With r2SCAN meta-GGA, we obtain for Ca2Mn2Ni15 (R-3m) a formation enthalpy of -0.10 eV per atom.
Calculations on Ba2Fe2OS2F2 (I4/mmm) with r2SCAN meta-GGA yield a formation enthalpy of -2.36 eV per atom.
With r2SCAN meta-GGA, we obtain for barium yttrium oxide (Ba$_{2}$Y$_{2}$O$_{5}$) (Ima2) a formation enthalpy of -3.35 eV per atom.
Calculations on lead bismuth selenide (Pb$_{3}$Bi$_{2}$Se$_{6}$) (R$\bar{3}$m) with HSE06+D3 yield a formation enthalpy of -0.52 eV per atom.